Calculated properties

crystal, symmetry, system, method, remark, result
TiO₂, "I4₁/amd, No. 141", "anatase, shearing (010) planes in the [100] direction, other stresses allowed to relax", r2SCAN, this method missed its lab check; in r2SCAN an instability sets in before the peak, "τ_ideal (true shear stress, first peak) 20.8 GPa; ideal-strength-to-shear-modulus ratio 0.320"
"initially bare amorphous InGaZnO4, then modified (added HF: 1.7 per nm²)", -, "recoil ejection of F from the surface, kick along the outward normal to the F atom, which has 1 F-Ga bond to the surface and lies 0.36 Å below the highest atom, 1.16 nm² cell at 0 K, one trajectory after a recoil of 6.48 eV", r2SCAN molecular dynamics, a learned potential made the glass, magnetisation integrated within the F's atomic spheres at t = 6.85 fs 0.00 μ_B; magnetisation integrated within the F's atomic spheres at t = 14.69 fs 0.00 μ_B; magnetisation integrated within the F's atomic spheres at t = 23.61 fs 0.00 μ_B; magnetisation integrated within the F's atomic spheres at t = 34.11 fs 0.36 μ_B; magnetisation integrated within the F's atomic spheres at t = 46.11 fs 0.45 μ_B; magnetisation integrated within the F's atomic spheres at t = 59.61 fs 0.50 μ_B
amorphous SiO₂ with 4.1 OH/nm², -, "band of the antisymmetric Si-O stretch of O bonded to two Si (one mode per cell) at the reacting site before the step O-H* + O-Si(nPr)Cl2* → (O)2Si(nPr)Cl* + HCl (earlier: Si(nPr)Cl3 binds at O-H and loses Cl as HCl), simulation cell of 1.5 nm²", PBEsol, "such values missed their lab check in r2SCAN+rVV10; one small patch, and a learned potential made the glass", vibrational frequency in the harmonic approximation 1084 1/cm
(100) germanium with a 2×1 dimer reconstruction and every dimer atom singly H-terminated, -, "etch step (*Ge)2(*GeH)Ge(OCH3) + HCl(g) → (*Ge)2GeCl(OCH3) + *GeH2 (HCl breaking the Ge-Ge dimer bond), in-plane cell area of 1.28 nm²", transition-state theory on rev-vdW-DF2//r2SCAN+rVV10, r2SCAN+rVV10 missed its lab check on barriers, log10 of the reaction rate per free site in s⁻¹ from the gas phase at 1 Torr and 25 °C -11.2; log10 of the reaction rate per free site in s⁻¹ from the gas phase at 1 Torr and 250 °C -5.0; log10 of the reaction rate per free site in s⁻¹ from the gas phase at 1 Torr and 600 °C -1.6
O–O bond cleavage (O₂* → 2 O*) on Ir(211) at a Cp precoverage of 1.6 per nm², -, A = 1.82 nm², optB88-vdW//rev-vdW-DF2, the same calculation in rev-vdW-DF2 missed its lab check on clean surfaces' barriers; the clean surface's value is doubtful; the clean surface's cell may differ in width, "coverage-induced shift of the transition-state energy from its clean-surface value, both relative to the gas phase -0.05 eV"
"initially bare TiN(100), after 11.2 exchanges per nm² of N for 2 O", -, "one impact of a neutral 25 eV Ar atom, incident along the normal, on a line that passes 1.72 Å from O 0.4 Å above the top and 1.61 Å from O 0.2 Å above the top, slab at 0 K, depths below the host's highest atom, negative above it", r2SCAN molecular dynamics, "one trajectory, not a mean", ΔE_pot at 40 fs 7.77 eV; ΔE_pot at 53.8 fs 11.03 eV; ΔE_pot at 72.6 fs 15.27 eV; ΔE_pot at 97.9 fs 14.29 eV; ΔE_pot at 134.8 fs 10.75 eV; ΔE_pot at 151.6 fs 8.56 eV
Co, "Fm-3m, No. 225", "densely packed step exposing a triangular microfacet (step B) on the (111) facet, no reconstruction, monolayer-high, from the (553) vicinal surface with 9.2 Å wide terraces", PBEsol, the same calculation in r2SCAN+rVV10 missed its lab check, step energy per repeat unit along the edge 467 meV; ledge energy per unit length 190.9 meV/Å
pristine (110) face of RuO₂, -, "ordered monolayer of the phosphonic acid C6H7O3P (R-PO(OH)2 → RPO3H* + H*, R = phenyl, H* on a surface anion)", rev-vdW-DF2, "this kind of calculation missed its lab check; r2SCAN+rVV10's magnetism here may be an artefact; at one density or more, not every molecule is bonded to the surface; at one density or more, protons moved, so the layer isn't quite the equation's product; at one density or more, without spin, though the layer may be magnetic", "grafting density σ with minimum energy per molecule (σ = 2.55, 3.4 or 5.1) 2.55 molecules/nm²"
MFM capacitor of tetragonal (P4mm) PbZr₀.₅Ti₀.₅O₃ (001) with its Co-terminated CoAl(001) top and bottom electrodes shorted, -, "16 cation planes thick, ending in (Zr,Ti)O2 below and PbO above, ordered alloy, CsCl-type CoAl strained to fit the film, abrupt single-domain model, polarized toward the top interface", LDA on r2SCAN+rVV10 geometries, the same calculation in HSE06 missed its lab check; sensitive to spin; a band edge may be pinned at the Fermi level, electron barrier height for polarization directed away from the interface 1.09 eV; Φ_n (P pointing toward the interface) 0.26 eV; hole Schottky barrier height with polarization pointing away from the interface 1.26 eV; Schottky barrier for holes Φ_Bp (P toward the contact) 2.09 eV
3C-SiC, -, "substitutional gold impurity at the silicon site (AuSi), 3C polytype, charge -1, spin 1, about C3v symmetry, nucleus: Si with 4 C at 1.85 to 1.90 Å, 3.09 Å from the atom with the most spin, mean of 6 alike", r2SCAN on HSE06 geometries, the ground state is unsure; the isotropic part lacks core polarization, ²⁹Si Fermi contact term 5.64 MHz; axial spin-dipolar term b of the ²⁹Si A-tensor (A∥ = a_iso + 2b) -0.27 MHz
the gas-phase dissociation Cr(C6H6)(CO)3⁺ → Cr(C6H6)(CO)2 + CO⁺, -, -, ωB97M-V//ωB97X-D3(BJ), not checked against measurements; the double hybrid and the other functionals disagree; far from the other functionals; a ground state's spin is unsure, E_diss at 0 K 9.27 eV
"amorphous mixed oxide of indium, gallium and zinc in the atomic proportions 1:2:1", -, hydroxyl's O at interstitial H (charge -1; with two electrons trapped on metals), LAK ΔSCF on r2SCAN geometries, "a learned potential made the glass; without the cell's charged background, about 0.2 eV higher per unit of positive charge; some sites may ionize in a larger cell; most sites include a lasting rearrangement of the glass; most sites are probably less stable than at charge +1", "ΔE_B(O 1s) relative to the O average in the defect-free film (mean of 33 sites) 1.14 eV; O 1s core-level binding energy shift relative to the O average in the defect-free film (minimum over 33 sites) 0.05 eV; O 1s core-level shift (CLS) from the mean O 1s BE of the defect-free film, maximum across 33 sites 2.26 eV; O 1s BE shift vs. the defect-free film's O mean (average of the 4 sites with 2 Ga as bonded neighbors) 1.73 eV; chemical shift of the O 1s binding energy with respect to its average in the defect-free film, averaged over the 5 O atoms bound to 1 Ga and 1 Zn 1.08 eV; chemical shift of the O 1s binding energy with respect to its average in the defect-free film, averaged over the 5 O atoms bound to 2 In and 1 Ga 1.31 eV"